Calculated properties

compound & symmetry & functional & E_f [eV atom⁻¹] \\
\hline
InAu2Al & P4/mmm & DFT (PBEsol) & -0.21 \\
Sc₆InGa₂S₃ & C2/m & vdW-DF3-opt2 & -1.31 \\
Ru2RhAl3 & Cmmm & r2SCAN meta-GGA & -0.90 \\
Ta₂Ni₄AlGe₅ & I4/mmm & DFT (PBEsol) & -0.15 \\